Calculated properties

polar o-phase (Pca21) HfO2(001) with IrAl(110) top and bottom contacts shorted together, 8 cation planes thick, CsCl-type IrAl strained to fit the film, abrupt single-domain model, polarization counted from cubic fluorite, at the interface that the polarization points away from by r2SCAN+rVV10 (remark: not checked against measurements) => areal density of contacts from the film's Hf to the electrode's Al 11.5 per nm², shortest length of contacts from the film's Hf to the electrode's Al 2.92 Å, mean length of contacts from the film's Hf to the electrode's Al 3.19 Å, areal density of contacts from the film's Hf to the electrode's Ir 12.7 per nm², shortest length of contacts from the film's Hf to the electrode's Ir 2.97 Å, mean length of contacts from the film's Hf to the electrode's Ir 3.30 Å